Computed values

| Compound | Space group | System | Method | Result | experimental value |
|---|---|---|---|---|---|
| monoclinic MoZr₃Si₄ | Pm | - | PBE | theoretical density 5.949 g/cm³; mean NN distance 2.567 angstrom; a-axis length 5.220 angstrom; lattice parameter b 3.786 angstrom; c-axis lattice parameter 6.808 angstrom; angle between the a and c axes of the conventional cell 91.27 deg | - |
| cubic NbZrF₆ | Fm3̄m | (001) in-plane biaxial strain of +1.5% | PBEsol | theoretical density 3.444 g/cm³; mean NN distance 2.069 angstrom; distance from zirconium to the closest atom in its first coordination shell 2.052 angstrom; maximum first-shell Zr–neighbour separation r_max 2.084 angstrom; lattice strain perpendicular to the (001) planes -0.229 % | - |
| Li2AuP | Cmcm | - | PBE | theoretical density 5.915 g/cm³; mean NN distance 2.475 angstrom; a-axis length 7.631 angstrom; lattice parameter b 6.159 angstrom; c-axis lattice parameter 5.777 angstrom; ⟨d⟩ from the Li site to its 15 NNs 3.074 angstrom | - |
| cubic molybdenum phosphide | Fm3̄m | - | PBEsol | theoretical density 7.147 g/cm³; mean NN distance 2.452 angstrom; a-axis length 4.904 angstrom; minimum distance from Mo to any other atom 2.452 angstrom | MoP (P-6m2): density 7.2 g/cm³ (X-ray) |